Computed values

Boltzmann equation in the hybrid HSE06 predicts that HgMgO₂ (space group R3̄m) has an off-diagonal share of the lattice thermal conductivity at 300 K in an HSE06 BTE calculation of 1.30 %, a highest-to-lowest directional ratio of lattice thermal conductivity κl at 300 K obtained by solving the BTE with HSE06 of 1.91, a lattice thermal conductivity along the least conductive direction at 300 K (BTE, HSE06) of 13.52 W/(m K), a mode-averaged relative phonon linewidth ⟨Γ/ω⟩ (HSE06 + BTE, 300 K) of 2.59 % and an average lattice thermal conductivity at 300 K (HSE06) of 17.63 W/(m K). Boltzmann equation in r2SCAN+U, with V's mass set to 10 gives VCa₂O₃ (space group C2/m) (temperature: 300, mass of: V, mass: 10.0) an average phonon linewidth-to-frequency ratio at 300 K from the r2SCAN+U Boltzmann transport equation with the mass of one element modified of 0.79 %, a ratio of four-phonon to total scattering for heat-transporting modes at T = 300 K in an r2SCAN+U BTE calculation with the mass of one atomic species altered of 4.5 % and a mean free path above which phonons carry half of the heat at 300 K (Boltzmann transport equation, r²SCAN+U, altered mass for one element) of 74.3 nm. r²SCAN gives Fe₂B₇ (space group Pbam) an E_f of -0.10 eV atom⁻¹. r2SCAN+rVV10 predicts that Hg₂TeS (space group R3m) has a net magnetization of 0.00 μB/atom.